Within r²SCAN+rVV10, a T-phase (P42/nmc) ZrO2 (110) film with 4 layers of metal ions and vacuum on both sides (indexing cell: 3.6 × 3.6 × 5.2 Å, surface substitution: O → 2 F, count on each face: 2 per 26 Å² cell) (remark: not checked against measurements; the film left that phase as it relaxed, and what it became depends on the search) is found to have a slab excess energy over the bulk crystal and isolated HF and H2O at 0 K, divided by the combined area of both faces of -1.457 J m⁻², an E − E_ref (ref.: bulk monoclinic P21/c with isolated HF and H2O at 0 K) of -540.7 meV per cation and an absolute electrostatic potential energy difference between the vacuum regions on either side of the slab of 0.00 eV. a free-standing (100) film of 6 cation layers cut from non-polar orthorhombic (Pbcn) Hf0.5Zr0.5O2 (indexed on a 4.9 × 5.7 × 5.2 Å cell, Hf and Zr in alternate planes, at -3% biaxial strain, bare) was studied in HSE06 on r²SCAN+rVV10 geometries (remark: not checked against measurements; the film left that phase as it relaxed, and what it became depends on the search), where its surface excess energy per unit area, averaged over both sides and referenced to the equally strained crystal equals 1.397 J m⁻², its relative energy (unstrained monoclinic P21/c bulk taken as zero) equals 537.3 meV per cation and its absolute electrostatic potential energy difference between the vacuum regions on either side of the slab equals 0.00 eV. Within r²SCAN+rVV10, a T-phase (P42/nmc) HfO2 (001) film with 4 layers of metal ions and vacuum on both sides (indexing cell 3.6 Å × 3.6 Å × 5.2 Å, H2O uptake of 2 per 25 Å² per side) (remark: not checked against measurements; the film left that phase as it relaxed, and what it became depends on the search) is found to have a slab energy in excess of the bulk crystal and free H2O at 0 K, divided by the total area of both surfaces of -0.257 J m⁻² and a total energy referenced to the bulk monoclinic (P21/c) crystal and isolated H2O molecules at T = 0 K of 26.0 meV per cation. Within HSE06 on r²SCAN+rVV10 geometries, a free-standing (0001) film of 3 cation layers cut from wurtzite (P63mc) GaN (bare, faces named by its polarization as cut) (remark: not checked against measurements; the film left that phase as it relaxed, and what it became depends on the search) is found to have a surface excess energy per unit area relative to the parent crystal, averaged over both sides of 1.741 J m⁻², a total energy with respect to the bulk wurtzite structure (space group P63mc) of 636.2 meV per cation and a vacuum level difference between the polar faces (positive minus negative) of 0.00 eV. a free-standing (0001) film of 6 cation layers cut from wurtzite (P63mc) ZnO (bare, faces named by its polarization as cut) was studied in PBEsol on r²SCAN+rVV10 geometries (remark: not checked against measurements; the film left that phase as it relaxed, and what it became depends on the search), where its surface excess energy per unit area relative to the parent crystal, averaged over both sides equals 1.577 J m⁻², its total energy with respect to the bulk wurtzite structure (space group P63mc) equals 296.5 meV per cation and its vacuum level difference between the polar faces (positive minus negative) equals 0.00 eV. a (-201)-oriented freestanding β-Ga2O3 (C2/m) film 4 cation layers thick (indexed with a = 12.2 Å, b = 3.0 Å, c = 5.8 Å, no adsorbates) was studied in one-shot HSE06 on r²SCAN+rVV10 orbitals and geometries (remark: not checked against measurements; the film left that phase as it relaxed, and what it became depends on the search), where its surface excess energy per unit area relative to the parent crystal, averaged over both sides equals 0.960 J m⁻² and its energy relative to the bulk β (C2/m) phase equals 335.7 meV per cation.